Computed values

Cd$_2$HgZnSe$_4$ (cadmium mercury zinc selenide) (P$\bar{4}$m2) by DFT (PBEsol) -> elastic tensor component C$_{44}$ 24.38 GPa, ν$_H$ 0.357, isotropic aggregate V$_P$ 3.526 km s⁻¹, transverse elastic wave velocity in the polycrystal 1.663 km s⁻¹, Debye temperature derived from elastic moduli 186.3 K